Simulation summary

The reaction Ru(tmm)(CO)3 → Ru(tmm)(CO)2* + CO (Ru(tmm)(CO)3 = tricarbonyl(trimethylenemethane)ruthenium) at a full inhibitor layer of butanethiol (bound by BuSH + F* → C4H9S* + HF; 4.2 per nm²) on amorphous HfO2 with 6.7 F per nm² (1.19 nm² cell) was studied in rev-vdW-DF2//r²SCAN+rVV10 (remark: not checked against measurements; a higher saddle may lie on the way; a surface atom is drawn up, over an unknown barrier; an unconfirmed saddle; one patch of a glass that a learned potential made; the slab has a lower form), where its transition-state level, with the zero of energy at the separated reactants equals 2.47 eV, its energy barrier with respect to the adsorbed state equals 3.07 eV and its inhibitor-induced shift in transition-state energy (inhibited minus uninhibited surface, each at its best site) equals 1.57 eV.
Within rev-vdW-DF2//r²SCAN+rVV10, the reaction C6H13S* + H2 → HexSH + H* at a full inhibitor layer of hexanethiol (bound by HexSH → C6H13S* + ½ H2; 5.6 per nm²) on clean TiN (100) facet (1.78 nm² of surface per supercell) (remark: r2SCAN+rVV10 missed its lab check on layers' densities and losses; a higher saddle may lie on the way) is found to have a transition-state level, with the zero of energy at the separated reactants of 1.16 eV and a largest barrier from a minimum on the path itself of 0.69 eV.